Calculated properties

| crystal | space group | method | CBM effective mass [mₑ] |
|---|---|---|---|
| Au2In2SeS3 | #5 | r2SCAN+rVV10 | 0.23 |
| serrabrancaite (MnPO4·H2O) | - | r2SCAN+U | 20.00 |
| Zr3Ni3Bi4 | I-43d | DFT (r2SCAN) | 0.57 |
| C9H12Br2CuN4O3 | P-1 | r2SCAN+rVV10 | 42.00 |
| Na2PbHgBr6 | #146 | r2SCAN+rVV10 | 0.97 |
| TlAcSe2 | #166 | r2SCAN+rVV10 | 0.83 |
| RbCdPdF6 | Imma | DFT (r2SCAN) | 2.40 |
| LiAgPu2S4 | #10 | DFT (r2SCAN) | 9.80 |
| RbY2InS4 | #187 | r2SCAN+rVV10 | 0.91 |
| Tl3Ca2Cl7 | #65 | r2SCAN+rVV10 | 0.78 |
| K7Au3O2 | I4/mmm | DFT (r2SCAN) | 0.59 |
| Rb2Cr2O(AsO4)2 | #62 | r2SCAN+U | 2.40 |
| BaCuP2O7 | #2 | DFT (r2SCAN) | 24.00 |
| LiVMoF6 | P-31c | r2SCAN+U | 4.80 |
| Mn3S4 | #2 | DFT (r2SCAN) | 0.59 |
| In(NH3)(NH2)F2 | #14 | r2SCAN+rVV10 | 0.45 |
| Tl2PrYSe4 | #10 | r2SCAN+rVV10 | 0.78 |
| C4H14Br2N2 | #14 | r2SCAN+rVV10 | 0.97 |
| LaAuSn | F-43m | DFT (r2SCAN) | 0.35 |
| Cs2PbBe2Se4 | #12 | r2SCAN+rVV10 | 0.50 |
| LaGaGe2O7 | #14 | DFT (r2SCAN) | 0.40 |
| Ag3In2GaSe6 | #5 | r2SCAN+rVV10 | 0.09 |
| Cd2PdO4 | #55 | DFT (r2SCAN) | 1.60 |
| Na2PrErTe4 | #10 | r2SCAN+rVV10 | 0.47 |